| Formula | Space group | Functional | Remark | E_f [eV atom⁻¹] |
|---|---|---|---|---|
| MgNiGe2 | No. 63 | GGA-PBEsol | - | -0.23 |
| HfTi2S6 | No. 162 | MACE-MPA-0+D3(BJ) (machine-learned potential) | - | -1.49 |
| ordered AuTe0.5S0.5 | No. 36 | optPBE-vdW | doubtful: it relaxed to a cell whose proportions differ from the given one's by over 8% | 0.03 |
| Ba2Pb2Sb2O | No. 139 | WC | doubtful: it includes the strain energy of another functional's geometry | -0.95 |
| C6H21GaN3P | Cc | rVV10 | - | -0.14 |
| Mn16GaGe | No. 12 | LDA | doubtful: it includes the strain energy of another functional's geometry | -0.02 |
| BaPtIrGa2 | I-4m2 | LDA | doubtful: it includes the strain energy of another functional's geometry | -0.64 |
| LaMnTiGe2 | No. 119 | r²SCAN | doubtful | -0.71 |
| ordered Mg0.25Cd0.75Te0.25Se0.75 | No. 160 | MACE-MPA-0 (machine-learned potential) | - | -0.72 |
| Sr2PtH4 | No. 139 | SevenNet-l3i5+D3(BJ) (machine-learned potential) | - | -0.63 |
| MoPdTe4 | No. 14 | GGA-PBEsol | - | -0.20 |
| In8N4P2SbAs | No. 8 | r²SCAN | - | 0.03 |